Y2Zr2Ir4AlGa (C222) / DFT-r2SCAN / calculated bandgap: 0.00 eV
ordered Ge0.25Si0.75 (R3m), +1.6% biaxial strain in the (0001) plane, other dimensions held / DFT-HSE06 / calculated bandgap: 1.08 eV
CsRbCaFI3 (Imm2) / MS-B86bl / calculated bandgap: 4.26 eV
Cu3N (Pm-3m), +2.4% biaxial strain in the (110) plane, other dimensions held / PBEsol+U / calculated bandgap: 1.27 eV; vs expt.: unstrained Cu3N (anti-ReO3, Pm-3m): optical gap = 1.92 eV (UV-vis absorption)
AgAlSe2 (P3m1) / PBE0 / calculated bandgap: 2.56 eV; vs expt.: AgAlSe2 (chalcopyrite, I-42d): band gap = 2.55 eV
SrMg2TeO6 (R-3), at 10 GPa / QSGW / calculated bandgap: 7.62 eV
Sr2Ni2GaGe (P4mm) / PBEsol+SOC / calculated bandgap: 0.00 eV
CsRbH2Se2 (P1) / DD-RSH-CAM / calculated bandgap: 5.23 eV